## Fe2CoCu (space group P2/m), +2.4% biaxial strain in the (001) plane
PBE results
longest distance from Fe to its first shell of neighbours: 2.606 Å
strain normal to the (001) plane: -1.400 %

## NiPtCoFe (space group Pmmm, No. 47), +2% biaxial strain in the (001) plane
PBEsol results
longest distance from Fe to its first shell of neighbours: 2.599 Å
strain normal to the (001) plane: -2.005 %

## FeCo (space group Cmmm, No. 65), +1.5% uniaxial strain along [100]
PBEsol results
longest distance from Fe to its first shell of neighbours: 2.441 Å
mean transverse strain: -0.564 %

## Ni<sub>5</sub>Pt<sub>4</sub>Fe<sub>2</sub>Mn (space group Pmm2, No. 25), +2% biaxial strain in the (100) plane
LDA results
longest distance from Fe to its first shell of neighbours: 2.733 Å
strain normal to the (100) plane: -2.457 %